Computed values

TiVW in P4/nmm; r2SCAN; ε′(633 nm) -2.2; dielectric loss factor ε″ at 633 nm wavelength 23